DFT results

Formula; System; Functional; Remark; Stable charge across the gap of amorphous InGa3Zn2O8 [e]
H_i point defect near the interface of a-HfO2 on a-InGa3Zn2O8; 3.4 Å from interface 2 in a-HfO2, bonded to 1 O for q = +1 and to 2 Hf for q = -1; HSE; "one site in one model; shallow levels aren't counted"; 1
oxygen vacancy near the a-Al2O3/a-InGa3Zn2O8 interface; site in the amorphous Al2O3 film, 0.7 Å off interface 1, CN = 3 (Al); HISS; "one site in one model; shallow levels aren't counted; a lower structure may be missing"; 2